Q: What does PBE give for Au2GeO2 (C2/c)?
A: The E_f is -0.37 eV atom⁻¹.

Task: estimate the PBEsol result for Al3ZnTiZr3 (Pm) (remark: doubtful: it includes the strain energy of another functional's geometry).
Answer: E_f -0.38 eV atom⁻¹

Task: estimate the WC result for InAl6PAs6 (Imm2) (remark: doubtful: it includes the strain energy of another functional's geometry).
Answer: E_f -0.44 eV atom⁻¹

Q: What does PBE+U give for NbNiO3 (P1)?
A: The E_f is -2.12 eV atom⁻¹.

Q: What does PBE give for ordered Ge0.25Si0.75C (P3m1)?
A: The E_f is -0.10 eV atom⁻¹.

Q: What does MACE-MPA-0 (machine-learned potential) give for MoW3S5Se3 (Pm) (remark: doubtful: it includes the strain energy of another functional's geometry)?
A: The E_f is -0.70 eV atom⁻¹.

Task: estimate the PBEsol result for D019 GaTi3 (P63/mmc).
Answer: E_f -0.36 eV atom⁻¹

Task: estimate the PBE result for HfTa2Nb2N5 (I4/mmm) (remark: doubtful: it includes the strain energy of another functional's geometry).
Answer: E_f -1.30 eV atom⁻¹

Task: estimate the LDA result for ZrHfGe2O8 (I-4).
Answer: E_f -3.00 eV atom⁻¹

Task: estimate the PET-MAD-S 1.6 (machine-learned potential) result for Nb2S5 (Cmmm).
Answer: E_f -0.76 eV atom⁻¹

Task: estimate the PBEsol result for MnW (R-3m) (remark: not the ground state).
Answer: E_f 0.38 eV atom⁻¹

Task: estimate the PBEsol result for Li2GeMoO6 (R-3).
Answer: E_f -2.01 eV atom⁻¹

Q: What does r2SCAN+rVV10 give for AlB5N4Sb2 (P3m1)?
A: The E_f is 0.37 eV atom⁻¹.

Q: What does TPSS give for WReS3Se (P3m1) (remark: doubtful: it includes the strain energy of another functional's geometry)?
A: The E_f is -0.46 eV atom⁻¹.

Q: What does PET-OMat-S (machine-learned potential) give for Ni3Mg2P (R-3m)?
A: The E_f is -0.50 eV atom⁻¹.

Q: What does LDA give for Al7Cu4CoIr4 (Cmm2)?
A: The E_f is -0.54 eV atom⁻¹.

Task: estimate the SevenNet-0 (machine-learned potential) result for Nb2O3Se (P3m1) (remark: doubtful: it includes the strain energy of another functional's geometry).
Answer: E_f -1.82 eV atom⁻¹

Q: What does rev-vdW-DF2 give for ZrPtS2Se2 (P2/m) (remark: doubtful: it includes the strain energy of another functional's geometry)?
A: The E_f is -0.90 eV atom⁻¹.

Measurements on ZrSiO4 (phase not stated) find a formation enthalpy of -2033.4 kJ/mol (298 K).
Q: What does PW91 give for ZrSiO4 (Cmmm)?
A: The E_f is -2.86 eV atom⁻¹.

When Mo5Si3 (I4/mcm) is measured, the formation enthalpy is -285 kJ/mol (298 K).
Task: estimate the PBE result for tetragonal pentamolybdenum trisilicide.
Answer: E_f -0.40 eV atom⁻¹

Q: What does revTPSS give for NiPt3GeSi3 (Pm) (remark: doubtful: it includes the strain energy of another functional's geometry)?
A: The E_f is -0.61 eV atom⁻¹.

Task: estimate the PBE+D3(BJ) result for NbPCl (P-6m2).
Answer: E_f -0.54 eV atom⁻¹

Q: What does optB86b-vdW give for Pb2SnCGe2 (P3m1)?
A: The E_f is 0.70 eV atom⁻¹.

Q: What does SevenNet-l3i5 (machine-learned potential) give for SnPbSr2O6 (Fm-3m)?
A: The E_f is -1.88 eV atom⁻¹.